α-gallium sesquioxide, Se_O | DD-RSH-CAM | Se–Ga nearest-neighbour bond length for charge 0: 2.23 angstrom | off-center displacement of Se (charge state 0): 0.12 angstrom